Compound; Space group; Case; Functional; Surface energy [J/m2]
monoclinic Sr6Sc2Al4O15 (strontium scandium aluminum oxide); #5; (201) face, terminated by half a plane of SrO over SrAlO; DFT (r2SCAN); 1.52
tetragonal Zr4GeSi; #124; (100) face, terminated by half a plane of Ge over Zr; DFT (r2SCAN); 2.29
cubic Zr-Cu-Ag compound ZrCu4Ag; #216; (110) face, terminated by half a plane of Cu over ZrCu2Ag; DFT (r2SCAN); 1.90
orthorhombic Ag2RhF5 (silver rhodium fluoride); #63; (001) face, terminated by AgF2 over RhF; DFT (r2SCAN); 0.23
ZnSe2O5; Pbcn; (110) surface, ending in O over Zn; DFT (r2SCAN); 0.37
Eu3Pd4As4; Pmmm; (112) surface, ending in As over As and EuPd; DFT (r2SCAN); 0.88
orthorhombic La-Au compound LaAu; #62; (001) face, terminated by LaAu over LaAu; DFT (r2SCAN); 0.92
monoclinic SrHfVO5 (strontium hafnium vanadium oxide); #15; (100) face, terminated by O over O and SrHfVO; r2SCAN+U; 0.66